DFT results

formula & symmetry & method & calculated band gap E$_g$ [eV] \\
\hline
Ru2NiAl3 & Cmmm & HISS+SOC & 0.00 \\